DFT results

With GGA-PBEsol, we obtain for ZnAlBO4 (I-4) (+0.8% biaxial strain in the (001) plane) a lowest zone-center optical phonon frequency (negative if imaginary) of 177.7 cm^-1, an ε$_{∞}$ (isotropic average) of 3.193, a n$_{∞}$ (orientational average) of 1.787 and a birefringence (n$_{e}$ − n$_{o}$) of -0.010. Calculations on Ga$_{3}$AlP$_{2}$Sb$_{2}$ (No. 38) with PET-OMat-S (machine-learned potential) yield a lowest zone-center optical phonon frequency (negative if imaginary) of 45.98 cm^-1, a mean phonon thermal conductivity κ$_{ph}$ at a temperature of 300 K of 17.59 W/mK and a κ$_{l}$,avg (300 K, no isotope scattering) of 18.01 W/mK. With r²SCAN, we obtain for brookite TiO$_{2}$ a lowest zone-center optical phonon frequency (negative if imaginary) of 123.9 cm^-1. With GGA-PBEsol, we obtain for NaBiSSe (No. 160) a lowest zone-center optical phonon frequency (negative if imaginary) of 86.13 cm^-1, an ε$_{∞}$ (isotropic average) of 9.684 and a n$_{∞}$ (orientational average) of 3.112. Calculations on WMo$_{3}$ (No. 71) (on the lattice of TiMo3) with GGA-PBEsol yield a lowest zone-center optical phonon frequency (negative if imaginary) of 139.9 cm^-1, a λ of 0.378 and an electron MFP at room temperature of 13.97 nm. With DFT-LDA, we obtain for CrIn$_{4}$ (No. 229) a lowest zone-center optical phonon frequency (negative if imaginary) of 39.92 cm^-1. With r²SCAN, we obtain for IrRhPt$_{10}$ (No. 139) (at 4.5 GPa) a lowest zone-center optical phonon frequency (negative if imaginary) of 51.00 cm^-1. Calculations on ScCuOTe (No. 129) with r²SCAN yield a lowest zone-center optical phonon frequency (negative if imaginary) of 52.00 cm^-1, a mean phonon thermal conductivity κ$_{ph}$ at a temperature of 300 K of 2.141 W/mK, a κ$_{lat}$ ⊥ c at room temperature of 2.800 W/mK, a c-axis component of the lattice thermal conductivity tensor at room temperature of 0.823 W/mK and a κ$_{l}$,avg (300 K, no isotope scattering) of 2.147 W/mK.